Simulation summary

MnFe₄Ga (P3̄m1, No. 164), (101̄4) facet
functional: r2SCAN meta-GGA
surface energy: 2.29 J/m2

α-Mg₃Sb₂, (0001) facet
functional: r2SCAN meta-GGA
surface energy: 0.41 J/m2

Tl₄SI₂ (Pbam, No. 55), (120) facet
functional: r²SCAN+rVV10
surface energy: 0.24 J/m2

Ga₂GeTe (I4̄2d, No. 122), (101) facet
functional: r2SCAN meta-GGA
remark: may be polar
surface energy: 0.70 J/m2